DFT results

[DFT (r2SCAN)] O_N at the Σ5 (210)[001] symmetrical tilt grain boundary in B1 TiN, solute at its minimum-energy site, area per solute 0.80 nm²: shortest O-Ti distance from the solute = 2.04 Å, Bader charge of the O solute = -1.43 e, Voronoi volume of the O solute = 12.6 Å³